DFT results

| Compound | Space group | System | Functional | Remark | Result |
|---|---|---|---|---|---|
| monoclinic CuNb4Ru5 | C2/m | - | DFT-r2SCAN | - | density 10.23 g/cm³; mean distance to the nearest neighbour 2.603 Å; lattice constant a 14.44 Å; lattice constant b 4.252 Å; lattice constant c 5.319 Å; β of the conventional cell 110.7 ° |
| cubic CdMo3 | Pm-3n | - | PET-OMat-S (machine-learned potential) | - | volume 17 Å³ per atom |
| tetragonal Al5AsP2Sb2 | I-4m2 | - | DFT-r2SCAN | - | shear modulus (Hill average) 40.97 GPa; Young's modulus (Hill average) 103.2 GPa; elastic constant C11 135.5 GPa; elastic constant C12 28.22 GPa; elastic constant C13 52.69 GPa |
| Fe3Pt2Pd3 | P-4m2 | - | SevenNet-l3i5 (machine-learned potential) | - | elastic constant C11 136.2 GPa; elastic constant C12 183.4 GPa; elastic constant C13 106.0 GPa; elastic constant C33 160.2 GPa; elastic constant C44 36.26 GPa |
| C14H24Si2 | C2/m | at 1 GPa | r²SCAN+rVV10 | doubtful | electron effective mass 2.01 electron masses |
| monoclinic InSe | C2/m | under biaxial strain of -0.5% in the (100) plane | r²SCAN+D3(BJ) | doubtful: it relaxed to a cell whose proportions differ from the given one's by over 8% | volume 27 Å³ per atom |
| AgGa3AsPSe2 | P2 | Pmm2 order | PET-OMAD-S (machine-learned potential) | - | volume 23 Å³ per atom |
| cubic Cd3Cr | Pm-3m | - | MACE-MPA-0 (machine-learned potential) | not the ground state | longitudinal speed of sound in a polycrystal 3.410 km/s; transverse speed of sound in a polycrystal 1.722 km/s; elastic Debye temperature 210.3 K |